First-principles data

Q: What does GFN1-xTB (tight binding) give for SnSi9 in No. 160 (applied [11-20]–[0001] shear of +2.25%)?
A: The energy relative to the unstrained cell is 1.218 meV/atom and the shear stress is 0.754 GPa.